Computed values

When SbAs9Cl26 (P-1) is calculated with HSE, the theoretical least direct gap is 2.19 eV. When AgPbZrNbO6 (R3) is calculated with r²SCAN, the density is 7.43 g/cm³, the energy above competing phases is 64 meV/atom and the cohesive energy is 5.88 eV/atom. We ran HSE on Zn7Ga24O4N26 (Imm2) and found that its theoretical least direct gap is 2.21 eV. We ran r²SCAN on a (0001) slab of MgGeO₃ ilmenite and found that its ionization energy is 5.84 eV. We ran r2SCAN, Reuss's bound at 300 K on TaNbNi₆ (P4/mmm) and found that its Reuss bulk modulus at 300 K by r2SCAN is 227.3 GPa. We ran r²SCAN on NdMnB₄ (Pbam) (remark: 4f moments left out) and found that its magnetic moment is 0.00 μB per atom. We ran G0W0 with the Bethe-Salpeter equation (from r2SCAN) on ZnThF₆ (R3̄m) and found that its theoretical optical gap by G0W0 and the Bethe-Salpeter equation is 8.22 eV, its energy of the lowest direct exciton by G0W0 and the Bethe-Salpeter equation is 8.30 eV and its theoretical binding energy of the exciton that the optical gap counts is 1.35 eV. When KBa₁₁Ru₄H₂₄O₃F (Pm) is calculated with HSE, the theoretical band gap is 3.44 eV. When NaSc₂S₃ (P3̄m1) is calculated with r2SCAN+rVV10, the shear modulus is 48 GPa and the Young's modulus is 117 GPa. When Ca₂Th₂C₃ (I2₁3) is calculated with r²SCAN, the magnetic moment is 0.00 μB per atom. When CuFeSe₂ (P4̄m2) (temperature: 300) is calculated with r²SCAN (remark: without scattering by spins), the lattice thermal conductivity in its best direction at 300 K by the Boltzmann equation in r2SCAN is 8.73 W/(m K), the mean lattice thermal conductivity with one isotope of each element at 300 K by the Boltzmann equation in r2SCAN is 8.41 W/(m K), the lattice thermal conductivity along a at 300 K by the Boltzmann equation in r2SCAN is 8.73 W/(m K), the lattice thermal conductivity along b at 300 K by the Boltzmann equation in r2SCAN is 8.73 W/(m K) and the lattice thermal conductivity along c at 300 K by the Boltzmann equation in r2SCAN is 7.52 W/(m K). We ran r²SCAN on half-Heusler VCoSn and found that its density is 7.94 g/cm³, its energy above competing phases is 11 meV/atom and its cohesive energy is 4.31 eV/atom.